DFT results

formula & symmetry & functional & width of the energy range where the principal components of Re ε differ in sign [eV] & mean ε2 over 800–2500 nm (interband only, no Drude term) \\
\hline
Fe$_{6}$GaAl intermetallic & P4/mmm & r2SCAN & 0.00 & 48 \\
ScHf$_{2}$Zr intermetallic & R3m & r2SCAN & 0.00 & 41 \\
MoPdAu intermetallic & I4mm & r2SCAN & 0.00 & 56 \\
Nb14ZnSn & P4/mmm & r2SCAN & 0.00 & 53 \\
nickel zinc silicide Ni$_{5}$Zn$_{2}$Si & I4/mmm & r2SCAN & 0.00 & 38 \\
Sc$_{3}$Pt$_{2}$CuIn$_{3}$ intermetallic & P$\bar{6}$2m & r2SCAN & 0.12 & 26 \\
La$_{3}$Rh$_{7}$Ir$_{2}$ intermetallic & R$\bar{3}$m & r2SCAN & 0.00 & 54 \\
nickel rhodium telluride Ni$_{3}$RhTe$_{8}$ & C2/m & r2SCAN+rVV10 & 0.00 & 40 \\
Ba$_{3}$InSn$_{8}$ intermetallic & P3m1 & r2SCAN & 0.00 & 69 \\
Sr3Pd8Bi & R3m & r2SCAN & 0.00 & 32 \\
CaLa2YCo & P4/mmm & r2SCAN & 0.00 & 37 \\
Sr$_{2}$Ir$_{3}$AuGa$_{4}$ intermetallic & P$\bar{4}$m2 & r2SCAN & 0.00 & 45 \\